Computed values

Within DFT-PBEsol, InAl7N8 (P4/mmm) (+3% biaxial strain in the (001) plane, other dimensions held) is found to have a direction-averaged hole mass m_h (harmonic mean) of 0.462 m_e, an E_strain of 25.75 meV/atom and an average of the two in-plane principal stresses (tension taken as positive) of 14.27 GPa. Within DFT-r2SCAN, MoO₉Te₂ (Cmmm, orthorhombic) (remark: doubtful) is found to have a direction-averaged hole mass m_h (harmonic mean) of 1.578 m_e. Within DFT-PBEsol, perovskite F₃KMg (remark: doubtful) is found to have a direction-averaged hole mass m_h (harmonic mean) of 2.455 m_e. Within DFT-PBE, GeO₄Zr (P2₁/m, monoclinic) (+2% axial strain along [010] at fixed cross-section) (remark: doubtful) is found to have a direction-averaged hole mass m_h (harmonic mean) of 2.873 m_e. α-quartz O₂Si (P3₂21, trigonal) (ε_biax = -1.5% in the (11-20) plane) was studied in PBE+D3(BJ) (remark: doubtful), where its direction-averaged hole mass m_h (harmonic mean) equals 2.974 m_e. AgLuS₂ (R-3m, rhombohedral) was studied in DFT-PBEsol, where its direction-averaged hole mass m_h (harmonic mean) equals 0.312 m_e, its shear modulus (VRH average) equals 17.19 GPa, its E_Hill equals 48.14 GPa, its C11 equals 144.6 GPa and its C12 equals 61.30 GPa. Within DFT-PBEsol, K₃Nb₂O₉Ta (Cmmm, orthorhombic) (remark: doubtful) is found to have a direction-averaged hole mass m_h (harmonic mean) of 1.442 m_e. Experimentally, unstrained Se (trigonal, P3121) has a hole mass of 1.4 m_e (density-of-states). trigonal Se (P3121) (+1% biaxial strain in the (0001) plane) was studied in DFT (LDA) (remark: doubtful: it relaxed to a cell whose proportions differ from the given one's by over 8%), where its direction-averaged hole mass m_h (harmonic mean) equals 0.186 m_e, its E_strain equals 0.567 meV/atom and its average of the two in-plane principal stresses (tension taken as positive) equals 0.413 GPa. AlCoO₃ (R-3, rhombohedral) (at 3 gigapascals) was studied in AM05 (remark: doubtful), where its direction-averaged hole mass m_h (harmonic mean) equals 4.243 m_e. ScGaN2 (P3m1) (+5.4% shear strain between [11-20] and [0001]) was studied in DFT-PBEsol, where its direction-averaged hole mass m_h (harmonic mean) equals 0.964 m_e, its E_strain equals 6.372 meV/atom and its shear stress component equals 2.941 GPa. GeP₂Sn (R3m, rhombohedral) was studied in optB86b-vdW (remark: doubtful), where its direction-averaged hole mass m_h (harmonic mean) equals 0.398 m_e. Cd₃MgS₂Se₂ (Amm2, orthorhombic) (ε_biax = +1.2% in the (010) plane) was studied in DFT-r2SCAN, where its direction-averaged hole mass m_h (harmonic mean) equals 0.377 m_e. orthorhombic Se₂Si was studied in r2SCAN+rVV10, where its direction-averaged hole mass m_h (harmonic mean) equals 1.276 m_e. cubic perovskite BaO₃Zr (uniaxial [111] strain of +2.4%) was studied in DFT (LDA), where its direction-averaged hole mass m_h (harmonic mean) equals 1.202 m_e, its E_strain equals 5.595 meV/atom and its σ_uniaxial (tensile > 0) equals 5.299 GPa. Mo₄S₅Se₃ (Cm, monoclinic) (under biaxial strain of -3.6% in the (100) plane, other dimensions fixed) was studied in r2SCAN+rVV10, where its direction-averaged hole mass m_h (harmonic mean) equals 1.004 m_e. Within DFT-PBEsol, O₆Si₂Sn (C222, orthorhombic) (at the lattice parameters of Si₂GeO₆) (remark: doubtful) is found to have a direction-averaged hole mass m_h (harmonic mean) of 2.041 m_e.